Simulation summary

orthorhombic MnCoSi (Pnma) was studied in optB88-vdW, where its N(E) within ~0.4 eV of E_F equals 0.731 states/eV per atom, its DOS spin polarization near E_F equals -19.31 % and its maximum atom-resolved spin moment equals 2.781 Bohr magnetons. As measured, MnCoSi (Pnma) has an ordered moment of 2.6 μB (TiNiSi type, for Mn).
Ge10SiC (Cm) was studied in GFN1-xTB (tight binding), where its N(E) within ~0.4 eV of E_F equals 0.120 states/eV per atom.
TlCaSbBr6 (P312) was studied in PET-OMAD-S (machine-learned potential), where its lowest zone-center optical phonon frequency (negative if imaginary) equals 18.78 cm⁻¹.
Within rVV10, C13H17F2N5O2Pt (P-1) (remark: doubtful) is found to have an electron effective mass of 2.85 m_e.
SnPtSSe3 (Cm) was studied in PET-OMAD-S+D3(BJ) (machine-learned potential) (remark: doubtful: it relaxed to a cell whose proportions differ from the given one's by over 8%; without LO-TO splitting), where its highest Γ-point phonon frequency equals 296 cm⁻¹.
Ba2PdNiSb2 (P-6m2) was studied in DFT-HSE06 (remark: doubtful: the cells may be in different spin or electronic states, so their differences needn't come from the stated change), where its N(E) within ~0.2 eV of E_F equals 0.543 states/eV per atom, its DOS spin polarization near E_F equals -39.99 % and its maximum atom-resolved spin moment equals 0.222 Bohr magnetons.
CoPtNi4Al8 (P2/m) was studied in DFT-r2SCAN, where its average volume per atom equals 13.3 Å³ per atom.
Within BEEF-vdW, MgSnS3 (R-3) is found to have an electron effective mass of 0.18 m_e.